First-principles data

| compound | space group | system | method | calculated min. direct gap [eV] |
|---|---|---|---|---|
| orthorhombic potassium lanthanum zirconium oxide KLaZr2O6 | Pmm2 | under an applied pressure of 2 GPa | HSE06@PBE | 5.461 |